DFT results

Si(100)-(2×1), with one H on each dimer atom, surface Si atom (bonded to 4 Si, and to Ni of the adsorbate; 1.1 Å below the adsorbate-free surface's top heavy atom) beside the adsorbed product of the step Si-H* + Ni(acac)2 → Si-Ni(acac)* + Hacac, coverage 0.85 per nm² by r²SCAN ΔSCF on r²SCAN+rVV10 geometries (remark: its lab check passed, but had no case like this; the product may have lower forms) -> Si 2p3/2 core ionization energy (relative to the vacuum level of the surface with no adsorbate, calibrated using one experimental peak) 103.92 eV, binding energy offset of the silicon 2p3/2 photoemission peak from the substrate's own peak 0.07 eV, Si 2p3/2 initial-state shift vs. the substrate line 0.04 eV, final-state relaxation term in BE(Si 2p3/2) − BE(substrate Si 2p3/2) 0.03 eV
clean NiSi(010) surface (indexed in Pnma with b as the shortest axis), surface Si atom (bonded to 4 Ni and Si, and to F of the adsorbate; 0.1 Å above the adsorbate-free surface's top heavy atom; one of 2 alike) beside reacted SF4 (split into F2S (on Ni) and 2 × F (on Si)), at a coverage of 0.89/nm² by PBEsol ΔSCF on r²SCAN+rVV10 geometries (remark: its lab check passed, but had no case like this; the thin slab distorts; the surface is metastable, as it has a lower form; other products may be lower) -> Si 2p3/2 core-level binding energy (CLBE, Fermi-level reference, aligned to one measured peak) 100.20 eV, binding energy offset of the silicon 2p3/2 photoemission peak from the substrate's own peak 0.43 eV
clean C54 TiSi2(001) surface, Si atom (in C3H9Si; bonded to 3 C, and to Si of the surface) of reacted SiMe3F (split into C3H9Si (on Si and Ti) and F (on Ti)), at a coverage of 0.64/nm² by r²SCAN ΔSCF on r²SCAN+rVV10 geometries (remark: its lab check passed, but had no case like this; the thin slab distorts; the surface is metastable, as it has a lower form; other products may be lower) -> Si 2p3/2 core-level binding energy (CLBE, Fermi-level reference, aligned to one measured peak) 100.05 eV, binding energy offset of the silicon 2p3/2 photoemission peak from the substrate's own peak 1.07 eV, Si 2p3/2 initial-state shift vs. the substrate line 0.11 eV, final-state relaxation term in BE(Si 2p3/2) − BE(substrate Si 2p3/2) 0.96 eV
β-Si3N4(0001) with 6.0 Si-H and 6.0 NH per nm², surface Si atom (bonded to 3 N, and to O of the adsorbate; 0.1 Å below the adsorbate-free surface's top heavy atom) beside reacted O3 (split into OH (with H from the slab, on Si), O (on Si) and O (on N)), coverage 0.67 per nm² by PBEsol ΔSCF on r²SCAN+rVV10 geometries (remark: its lab check passed, but had no case like this; other products may be lower) -> Si 2p3/2 core ionization energy (relative to the vacuum level of the surface with no adsorbate, calibrated using one experimental peak) 105.94 eV, binding energy offset of the silicon 2p3/2 photoemission peak from the substrate's own peak 0.44 eV
bare AlN(10-10), Si atom (in C2H8NSi; bonded to 2 H and N, and to N of the surface) of reacted SiH3(NMe2) (split into C2H8NSi (on Al and N) and H (on Al)), coverage 1.08 per nm² by r²SCAN ΔSCF on r²SCAN+rVV10 geometries (remark: its lab check passed, but had no case like this; other products may be lower) -> Si 2p3/2 core ionization energy (relative to the vacuum level of the surface with no adsorbate, calibrated using one experimental peak) 106.37 eV
bare Al(111) slab, Si atom (in Cl2HSi; bonded to H and 2 Cl, and to Al of the surface) of reacted SiHCl3 (split into Cl2HSi (on Al) and Cl (on Al)), at a coverage of 0.91/nm² by PBEsol ΔSCF on r²SCAN+rVV10 geometries (remark: its lab check passed, but had no case like this; other products may be lower) -> Si 2p3/2 core-level binding energy (CLBE, Fermi-level reference, aligned to one measured peak) 101.06 eV
hydroxylated (0001) slab of wurtzite ZnO (bridging OH: 5.6 nm⁻²), Si atom (in C6H16NSi; bonded to 2 H and N, and to O of the surface) of reacted SiH3(NiPr2) (split into C6H16NSi (on O) and H (on Zn)), at a coverage of 0.92/nm² by PBEsol ΔSCF on r²SCAN+rVV10 geometries (remark: its lab check passed, but had no case like this; the slab has an unscreened polarization field; the slab's own field lowers the top's lines by roughly 0.2 eV against the substrate's; other products may be lower) -> Si 2p3/2 core ionization energy (relative to the vacuum level of the surface with no adsorbate, calibrated using one experimental peak) 104.25 eV
bare Ir(111) slab, Si atom (bonded to 2 C and 2 Cl) of intact adsorbed SiMe2Cl2, at a coverage of 0.98/nm² by r²SCAN ΔSCF on r²SCAN+rVV10 geometries (remark: its lab check passed, but had no case like this; at best metastable, as a reacted form is lower) -> Si 2p3/2 core-level binding energy (CLBE, Fermi-level reference, aligned to one measured peak) 101.71 eV
silanol-terminated SiO2 (α-cristobalite, (101) face) with 4.9 single ≡Si–OH sites per nm², Si atom (in C2H9N2Si; bonded to H and 2 N, and to O of the surface) of the adsorbed product of the step O-SiH(NMe2)2* + NH3 → O-SiH(NH2)(NMe2)* + HNMe2 (earlier: SiH(NMe2)3 binds at O-H and loses NMe2 as HNMe2), at a coverage of 0.61/nm² by r²SCAN ΔSCF on r²SCAN+rVV10 geometries (remark: its lab check passed, but had no case like this; the product may have lower forms) -> Si 2p3/2 core ionization energy (relative to the vacuum level of the surface with no adsorbate, calibrated using one experimental peak) 107.59 eV, binding energy offset of the silicon 2p3/2 photoemission peak from the substrate's own peak -1.06 eV, Si 2p3/2 initial-state shift vs. the substrate line -0.93 eV, final-state relaxation term in BE(Si 2p3/2) − BE(substrate Si 2p3/2) -0.13 eV
amorphous Si2N2O with 1.7 NH2, 3.4 OH and 3.4 NH per nm², surface Si atom (bonded to O and 2 N, and to O of the adsorbate; 1.5 Å below the adsorbate-free surface's top heavy atom) beside reacted O2 (split into O (on N) and O (on Si)), coverage 0.85 per nm² by r²SCAN ΔSCF on r²SCAN+rVV10 geometries (remark: its lab check passed, but had no case like this; one small patch, and a learned potential made the glass; the surface is metastable, as it has a lower form; other products may be lower) -> Si 2p3/2 core ionization energy (relative to the vacuum level of the surface with no adsorbate, calibrated using one experimental peak) 106.38 eV, binding energy offset of the silicon 2p3/2 photoemission peak from the substrate's own peak -0.28 eV, Si 2p3/2 initial-state shift vs. the substrate line -0.46 eV, final-state relaxation term in BE(Si 2p3/2) − BE(substrate Si 2p3/2) 0.18 eV
OH/H-terminated GaAs(110) (one OH on each top-layer Ga, one H on each top-layer As), Si atom (in Cl5Si2; bonded to 2 Cl and Si, and to O of the surface) of the adsorbed product of the step O-H* + Si2Cl6 → O-Si(SiCl3)Cl2* + HCl (SiCl3 = trichlorosilyl), at a coverage of 0.74/nm² by r²SCAN ΔSCF on r²SCAN+rVV10 geometries (remark: its lab check passed, but had no case like this; the surface is metastable, as it has a lower form; the product may have lower forms) -> Si 2p3/2 core ionization energy (relative to the vacuum level of the surface with no adsorbate, calibrated using one experimental peak) 107.28 eV
bare (111) face of Cu2O, Si atom (in ClH2Si; bonded to 2 H and Cl, and to O of the surface) of reacted SiH2Cl2 (split into ClH2Si (on Cu and O) and Cl (on Cu)), at a coverage of 0.81/nm² by PBEsol ΔSCF on r²SCAN+rVV10 geometries (remark: its lab check passed, but had no case like this; another termination may be more stable; the surface is metastable, as it has a lower form; includes a rearrangement of the slab; other products may be lower; less sure, as electrons probably drifted into a level that the hole pulls down) -> Si 2p3/2 core ionization energy (relative to the vacuum level of the surface with no adsorbate, calibrated using one experimental peak) 107.22 eV
Ru(0001), with a quarter layer of O in hcp hollows (2×2), Si atom (in a molecule with no bond to the surface; bonded to O and 3 C) of intact adsorbed SiMe3(OMe), coverage 0.99 per nm² by r²SCAN ΔSCF on r²SCAN+rVV10 geometries (remark: its lab check passed, but had no case like this; the hole is probably overscreened in this small cell) -> Si 2p3/2 core-level binding energy (CLBE, Fermi-level reference, aligned to one measured peak) 100.99 eV
fluorinated monoclinic HfO2(-111), with 18.3 F per nm², Si atom (bonded to 3 H and N) of intact adsorbed SiH3(NiPr2), coverage 0.76 per nm² by PBEsol ΔSCF on r²SCAN+rVV10 geometries (remark: its lab check passed, but had no case like this; the surface is metastable, as it has a lower form; a bond of the surface opens) -> Si 2p3/2 core ionization energy (relative to the vacuum level of the surface with no adsorbate, calibrated using one experimental peak) 106.74 eV
amorphous InGaZnO4 with 6.9 OH groups/nm², Si atom (bonded to 2 H and 2 N, and to O of the surface) of intact adsorbed SiH2(NEt2)2, at a coverage of 0.43/nm² by PBEsol ΔSCF on r²SCAN+rVV10 geometries (remark: its lab check passed, but had no case like this; one small patch, and a learned potential made the glass; the surface is metastable, as it has a lower form; at best metastable, as a reacted form is lower; a bond of the surface opens) -> Si 2p3/2 core ionization energy (relative to the vacuum level of the surface with no adsorbate, calibrated using one experimental peak) 105.20 eV
bare anatase TiO2(101), Si atom (in H2ISi; bonded to 2 H and I, and to O of the surface) of reacted SiH2I2 (split into H2ISi (on O and Ti) and I (on Ti)), coverage 0.86 per nm² by HSE06 ΔSCF on r²SCAN+rVV10 geometries (remark: its lab check passed, but had no case like this; other products may be lower) -> Si 2p3/2 core ionization energy (relative to the vacuum level of the surface with no adsorbate, calibrated using one experimental peak) 107.14 eV
bare alpha-Al2O3 (1-102), Si atom (in C3H9Si; bonded to 3 C, and to O of the surface) of reacted SiMe3Cl (split into C3H9Si (on O) and Cl (on Al)), at a coverage of 0.82/nm² by PBEsol ΔSCF on r²SCAN+rVV10 geometries (remark: its lab check passed, but had no case like this; other products may be lower) -> Si 2p3/2 core ionization energy (relative to the vacuum level of the surface with no adsorbate, calibrated using one experimental peak) 106.39 eV
hydroxylated monoclinic ZrO2(-111) surface (4.5 bridging OH/nm²), Si atom (bonded to 3 O and C, and to O of the surface) of intact adsorbed Si(nPr)(OMe)3, at a coverage of 0.75/nm² by PBEsol ΔSCF on r²SCAN+rVV10 geometries (remark: its lab check passed, but had no case like this; a bond of the surface opens) -> Si 2p3/2 core ionization energy (relative to the vacuum level of the surface with no adsorbate, calibrated using one experimental peak) 107.07 eV
bare Pt(111) slab, Si atom (in H3NSi3; bonded to H and N, and to 3 Pt of the surface; one of 3 alike) of reacted trisilylamine (split into H3NSi3 (on Pt) and 6 × H (on Pt)), at a coverage of 0.94/nm² by r²SCAN ΔSCF on r²SCAN+rVV10 geometries (remark: its lab check passed, but had no case like this; other products may be lower) -> Si 2p3/2 core-level binding energy (CLBE, Fermi-level reference, aligned to one measured peak) 100.15 eV
bare Pd(111), Si atom (in C6H14NSi; bonded to N, and to 3 Pd of the surface) of reacted SiH3(NiPr2) (split into C6H14NSi (on Pd) and 3 × H (on Pd)), coverage 0.95 per nm² by r²SCAN ΔSCF on r²SCAN+rVV10 geometries (remark: its lab check passed, but had no case like this; other products may be lower) -> Si 2p3/2 core-level binding energy (CLBE, Fermi-level reference, aligned to one measured peak) 99.67 eV
Si0.5Ge0.5(100)-(2×1), with one Cl on each dimer atom, surface Si atom (bonded to Cl, Si and Ge, and to 2 O of the adsorbate; 1.3 Å below the adsorbate-free surface's top heavy atom) beside reacted H2O2 (split into 2 × OH (on Si)), coverage 0.82 per nm² by HSE06 ΔSCF on r²SCAN+rVV10 geometries (remark: one random arrangement of the alloy; other products may be lower) -> Si 2p3/2 core ionization energy (relative to the vacuum level of the surface with no adsorbate, calibrated using one experimental peak) 107.16 eV, binding energy offset of the silicon 2p3/2 photoemission peak from the substrate's own peak 1.72 eV
bare Ta(110) slab, Si atom (in SiH3; bonded to 3 H, and to 3 Ta of the surface) of the adsorbed product of the step SiH4 → SiH3* + H*, at a coverage of 0.81/nm² by RPBE ΔSCF on r²SCAN+rVV10 geometries (remark: its lab check passed, but had no case like this; the product may have lower forms) -> Si 2p3/2 core-level binding energy (CLBE, Fermi-level reference, aligned to one measured peak) 99.50 eV
bare cubic TaN(100), distorted, Si atom (bonded to 3 H and N) of intact adsorbed trisilylamine, coverage 0.65 per nm² by RPBE ΔSCF on r²SCAN+rVV10 geometries (remark: its lab check passed, but had no case like this; the thin slab distorts; the surface is metastable, as it has a lower form; the slab is probably too thin, so it may be 0.4 eV off; at best metastable, as a reacted form is lower; a bond of the surface opens) -> Si 2p3/2 core-level binding energy (CLBE, Fermi-level reference, aligned to one measured peak) 101.57 eV
bare (110) face of In0.5Ga0.5As, Si atom (bonded to N and 3 C) of intact adsorbed SiMe3(NMe2), at a coverage of 0.69/nm² by PBEsol ΔSCF on r²SCAN+rVV10 geometries (remark: its lab check passed, but had no case like this; the alloy is an ordered stand-in) -> Si 2p3/2 core ionization energy (relative to the vacuum level of the surface with no adsorbate, calibrated using one experimental peak) 106.01 eV
bare Mo(110), Si atom (bonded to C and 3 Cl) of intact adsorbed SiMeCl3, coverage 0.89 per nm² by RPBE ΔSCF on r²SCAN+rVV10 geometries (remark: its lab check passed, but had no case like this; at best metastable, as a reacted form is lower) -> Si 2p3/2 core-level binding energy (CLBE, Fermi-level reference, aligned to one measured peak) 102.79 eV